DFT results

alpha-alumina, Ag substituting for Al, charge -1, spin 1/2, about C1 symmetry, nucleus: O with 3 Al at 1.81 to 1.95 Å and 1 Ag at 2.02 Å, 2.02 Å from the atom with the most spin | PBEsol on HSE06 geometries | a_iso(¹⁷O) -43.6 MHz | anisotropic ¹⁷O hyperfine coupling constant b (A∥ = a + 2b) -25.9 MHz | ∫(ρ↑ − ρ↓) dV over the atom's Voronoi cell 0.153 electrons
clean (0001) surface of ruthenium, band of the antisymmetric C-H stretch of CH3 bonded to N (2 modes per cell) at the reacting site before the step SiMe3* → SiMe2* + Me* (earlier: SiMe3(NMe2) dissociates at its bond to NMe2), A_cell = 1.0 nm² | r2SCAN+rVV10 | average length of the stretching bonds 1.100 Å | bond-parallel Cartesian force constant k∥ between the two bonded atoms 27.9 eV/Å²
OH-terminated α-cristobalite SiO2(101), 4.9 single SiOH/nm², reaction O-Co(acac)2* + H2O → O-Co(OH)(acac)* + Hacac (co-reactant's ligand exchange; following O-H* + Co(acac)3 → O-Co(acac)2* + Hacac; the grafted Co is bonded to one O and one OH of the surface), lateral cell area of 1.63 nm² | r2SCAN+rVV10 (remark: not checked against measurements; a structure isn't fully relaxed) | precursor-state adsorption energy before reaction (negative = bound) -0.91 eV | reaction energy after desorption of the gaseous product, relative to the separated reactants 1.87 eV | reaction energy at the most stable site found, from separated reactants to separated products 1.38 eV | ΔE_rxn from the separated reactants to the adsorbed products, prior to desorption 0.07 eV | energy of desorption of the gaseous product 1.80 eV
m-hafnium oxide, Sn–Ti defect pair (Sn_Hf–Ti_Hf), charge +1, spin 1/2, about C1 symmetry, nucleus: O with 3 Hf at 2.15 to 2.24 Å and 1 Ti at 2.24 Å, 2.83 Å from the atom with the most spin | hybrid DFT (HSE06) | ¹⁷O HFC principal value Aii (lowest in magnitude) -0.59 MHz | ¹⁷O A-tensor eigenvalue of intermediate magnitude -0.63 MHz | ¹⁷O A-tensor eigenvalue of largest magnitude -11.3 MHz | core-polarisation term of the isotropic ¹⁷O HFCC 2.75 MHz